crystal  space group  system  functional  remark  result
gas-phase reaction SeMe(NEt2) → SeMe + NEt2  -  -  r²SCAN-D4//PBE0-D3(BJ)  not checked against measurements  DH_298 (bond dissociation enthalpy) 175.3 kJ mol⁻¹
gas-phase dissociative electron attachment e⁻ + Sb(OEt)2 → Sb(OEt)⁻ + OEt  -  -  CCSD(T)//ωB97X-D3(BJ)  not checked against measurements; a structure keeps a stray imaginary mode  reaction threshold energy from thermochemistry at 0 K 1.75 eV
removal of one fluorine atom from an isolated CoF4 molecule to leave CoF3  -  -  B2GP-PLYP-D3(BJ)//ωB97X-D3(BJ)  not checked against measurements  BDE(0 K) 1.73 eV
gaseous (N,N'-diisopropylacetamidinato)copper dimer ([Cu(iPr-amd)]2)  -  C atom (bonded to 3 H and C; C-C 1.53 Å; one of 8 alike), gas phase, single molecule  PBEsol ΔSCF on r²SCAN+rVV10 geometries  its lab check passed, but lacked some of these elements  C 1s binding energy (referenced to the vacuum level, calibrated to one measured line) 289.92 eV; C 1s core-level shift with respect to C bound to 4 H atoms in gaseous CH4 -0.92 eV
gas-phase dissociative electron attachment e⁻ + SeCl(OEt) → Se(OEt) + Cl⁻  -  -  ωB97M-V//ωB97X-D3(BJ)  not checked against measurements  reaction threshold energy from thermochemistry at 0 K -0.94 eV
CH3C(CH2)N* → CH2C(CH2)N* + H* on Ni/Si-terminated NiSi(111)  -  -  optB88-vdW//rev-vdW-DF2  not checked against measurements; the surface itself rearranges  reaction energy at infinite separation of the adsorbed species -0.32 eV
amorphous In-Ga-Zn oxide (In:Ga:Zn = 4:2:3)  -  In atom (bonded to 5 O and 1 H; to 5 O without the defect; 2.09 Å from the defect) at interstitial H (charge -1; as H on metal; nearest metals In at 1.7 Å, In at 2.1 Å, Zn at 2.9 Å, Ga at 3.0 Å and In at 3.1 Å)  LAK on r²SCAN geometries  such values missed their lab check, which had only other elements; a learned potential made the glass; usually not the lowest form at this charge  QCC C_Q for In-115 -139 MHz
asymmetric 43° (-5 -3 4)/(0 -1 3) GB in θ-phase CuAl2  -  -  LAK + Landauer transport  the same calculation in r2SCAN missed its lab check on pure metals' clean boundaries  area-normalized resistance 0.888 fΩ m²; R̄ (incident from (-5 -3 4) grain) 44.1 %; R̄ (incident from (0 -1 3) grain) 49.7 %; Landauer–Büttiker conductance per unit area 0.5282 ×10¹⁵ S/m²
monoclinic zirconium dioxide  P2_1/c  Si-for-Zr substitution, spin-polarized, total moment 0 μB at charge state 0 and 1 μB at charge state -1, not the lowest-energy structure but a metastable one at charge state 0  HISS  other motions may carry the capture; the host also self-traps holes; from an extrapolated curve; such barriers missed their lab check, and real ones can be far lower  activation barrier for capture of a hole at charge -1, Marcus model 0.94 eV
a-In–Ga–Zn–O with cation ratio In:Ga:Zn = 4:1:1  -  In atom (neighbours O at 2.06, 2.14, 2.14, 2.25 and 2.27 Å; H at 1.95 Å; nearest metal In at 3.20 Å; 1.95 Å from the defect) at an O vacancy holding two H (charge 0; as two H on metals; the missing O was bonded to 3 In and 1 Zn; nearest metals In at 2.1 Å, In at 2.1 Å, In at 2.1 Å, In at 3.3 Å and In at 3.8 Å)  HSE06 on r²SCAN geometries  such values missed their lab check, which had only other elements; a learned potential made the glass; includes a lasting rearrangement of the glass  QCC C_Q for In-115 78 MHz; asymmetry parameter of the nuclear quadrupole interaction 0.76
ZnO  P63mc  Sb on O's site at the inversion domain boundary of the type IDB* on (10-10), charge -1  HSE06 on r²SCAN geometries  not checked against measurements  segregation energy at the site closest to the fault plane (negative = bound) 0.150 eV; ΔE_seg (most favorable site near the fault, negative = segregation favored) -0.063 eV
gas-phase reaction HfCpCl3 + SiF(OSiH3)3 → HfCpCl2F + SiCl(OSiH3)3  -  second reactant: a molecular model of a fluoride; surface modeled: silica  PBE0-D3(BJ)//ωB97X-D3(BJ)  not checked against measurements; another of the model's groups binds in the highest saddle, which may lie too low  activation enthalpy at 298 K relative to the separated reactants on the singlet surface 54.6 kJ mol⁻¹
bare Cu(111)  -  acetylacetone (enol) adsorbed, 0.88 nm² cell  RPBE//r²SCAN+rVV10  not checked against measurements  non-dissociative adsorption energy (negative if bound) 0.59 eV
O-deficient, Y-doped monoclinic Hf0.5Zr0.5O2 (P21/c), 6.25% of cation sites holding Y and 1.56% of O sites empty for charge neutrality  -  -1% biaxial strain relative to the polar phase's (001) plane, lowest-energy orientation for this phase, one Hf15Zr15Y2O63 SQS cell  HSE06 on r²SCAN+rVV10 geometries  not checked against measurements  HOMO offset relative to the polar Pca2_1 film, with levels aligned at the anions -0.08 eV; conduction band edge relative to that of the polar Pca21 film, with levels aligned at the anions 0.30 eV
the reaction CH2NH* → CH2N* + H* on N-terminated ε-TaN(10-11)  -  -  harmonic transition-state theory on r²SCAN+rVV10//rev-vdW-DF2  the same calculation in rev-vdW-DF2 missed its lab check on barriers  log10(k1/s⁻¹), forward step, T = 200 °C -2.1; log10(k1/s⁻¹), forward step, T = 300 °C 0.6; log10(k1/s⁻¹), forward step, T = 400 °C 2.5; log10 of the site-normalized backward rate constant in s⁻¹ at unit coverages, 300 °C -3.9; log₁₀ of the surface reaction probability per collision from the gas phase at 300 °C 0.0
α-germanium monoselenide  Pnma  Ni-for-Ge substitution  r²SCAN+rVV10  -  QTAIM charge of the Ni atom with the defect in the 0 charge state 0.62 e; QTAIM charge of the Ni atom with the defect in the -1 charge state 0.38 e; QTAIM charge of the Ni atom with the defect in the -2 charge state 0.05 e
Fe–As pair (neutral atoms, isolated)  -  lowest electronic state found, unrestricted calculation  scalar-relativistic r²SCAN  -  expectation value of the S² operator with the atoms 1.2 Å apart 0.75; expectation value of the S² operator with the atoms 1.3 Å apart 0.77; expectation value of the S² operator with the atoms 1.4 Å apart 0.79; expectation value of the S² operator with the atoms 1.5 Å apart 0.82; expectation value of the S² operator with the atoms 1.6 Å apart 0.91; expectation value of the S² operator with the atoms 1.8 Å apart 8.82
initially clean α-MoO3(010) slab in which 5.4 oxygen atoms per nm² have each been exchanged for 2 F  -  reaction O(surface) + F2(g) → 2 F(surface) + 1/2 O2(g), lateral cell area of 1.29 nm²  HSE06//r²SCAN+rVV10  not checked against measurements; a rebuilt layer, which a real surface needn't reach; the slab may be too thin  mean differential reaction energy over the range from zero to this coverage -3.52 eV
4H-SiC  P63mc  B on C's site next to a vacancy of C, in its lowest form at each charge  DFT-r2SCAN  not checked against measurements  relaxation volume of the defect with charge 0 3.6 Å^3; dE_f/dε for biaxial strain in the (001) plane, tension positive, q = 0 -55 meV/%; strain derivative of the defect formation energy for uniaxial stress along [100] (tensile strain positive), charge state 0, minimum over defect orientations -60 meV/%; highest slope of formation energy vs. tensile strain among defect orientations, uniaxial stress along [100], charge 0 49 meV/%
amorphous Al2O3 with 7.2 OH per nm²  -  Mo(CO)6 adsorbed on a full inhibitor layer of isopropanol (bound by iPrOH + OH* → C3H7O* + H2O; 3.6 per nm²), less one molecule per cell,, 1.11 nm² cell  optB88-vdW//r²SCAN+rVV10  not checked against measurements; one patch of a glass that a learned potential made; the slab has a lower form  non-dissociative adsorption energy (negative if bound) -0.84 eV
thermal ALD cycle W(CH3)6 → purge → SiH4 → purge for WSi2 on Si-terminated WSi2(112) of the tetragonal phase  -  doses: 10 Pa for 2 s then 100 Pa for 10 s, with 5 s purges  a mean-field microkinetic model on optB88-vdW//rev-vdW-DF2 (worse than guessing on published processes)  this model missed its lab check; growth from the precursor alone may be false; the model has no sink for the precursor's carbon, so any that stays limits growth; saturation is unsure, as dense layers rebuild the surface; no growth of WSi2, with solid WC favoured; that may be false, as this functional puts deposition too far uphill; not yet steady  net Si atom uptake per ALD cycle at 100 °C -0.0055 atoms/nm²; net W atom uptake per ALD cycle at 100 °C 0.00 atoms/nm²
H-covered Si(001)-(2×1) with rebonded SB step edges, apart from the reacting sites  -  reaction CH3* + H* → CH4(g) (recombinative desorption) at two neighbouring rebonded atoms at a step's foot (Ge-CH3 and Ge-H), 4.73 nm² slab cell  r²SCAN+rVV10  not checked against measurements; a state with two lone dangling bonds may have a lower, spin-polarized form  reaction energy including product desorption 1.33 eV; ΔE(ads. products), pre-desorption reaction energy 1.19 eV; E_des (product) 0.14 eV
the reaction Al(CH3CH(CH2)CH3)I* → AlI* + CH3CH(CH2)CH3* on Al-terminated γ-TiAl(110)  -  -  optB88-vdW//rev-vdW-DF2  this method puts whole depositions too far uphill  reaction energy at infinite separation of the adsorbed species 0.35 eV
alpha-silicon nitride  P31c  Ag-for-Si substitution, 6c Wyckoff site, 4 N neighbors, mean distance 1.74 Å  DFT-r2SCAN  this charge state isn't settled  nearest-neighbour Ag–N distance, charge state +1 1.96 Å; Ag off-site displacement, q = +1 0.25 Å; nearest-neighbour Ag–N distance, charge state 0 1.99 Å; Ag off-site displacement, q = 0 0.29 Å; nearest-neighbour Ag–N distance, charge state -1 1.99 Å; Ag off-site displacement, q = -1 0.22 Å